DFT results

Crystal  Symmetry  Case  Theory  Remark  Lowest ω_opt(Γ) (< 0 if imaginary) [cm⁻¹]
InS  Pnnm  +1.2% biaxial strain in the (100) plane  MACE-MPA-0 (machine-learned potential)  doubtful: it relaxed to a cell whose proportions differ from the given one's by over 8%  43.16
Li2PbGeSe4  I-4  -  PET-MAD-S 1.6 (machine-learned potential)  -  36.32
trigonal ordered SnS1.75Se0.25  No. 156  -  PET-MAD-S 1.6+D3(BJ) (machine-learned potential)  -  19.03
CoNi2Fe3  P3m1  -  PET-OMat-S (machine-learned potential)  -  146.1
tetragonal Be2Cd3S4Te  No. 119  -  PET-OMat-S (machine-learned potential)  -  25.52
rock-salt PbTe  -  (001)-plane biaxial strain: +1%  PBEsol  -  30.41
FeNiSn2  P6/mmm  -  PET-OMat-S (machine-learned potential)  -  60.45
orthorhombic ordered AlAs0.75Sb0.25  No. 38  -  PET-MAD-S 1.6+D3(BJ) (machine-learned potential)  -  55.89
Sr2RuO2S2  Imm2  -  SevenNet-l3i5 (machine-learned potential)  -  -119.8
rhombohedral ordered GaTe0.5Se0.5  No. 160  -  PBE+D3(BJ)  -  49.34
hexagonal ordered Ge0.75Si0.25  No. 187  uniaxial [0001] strain of -1.5%  LDA  -  48.85
tetragonal ordered Sc0.6In0.4N  No. 139  -  SevenNet-0 (machine-learned potential)  -  90.38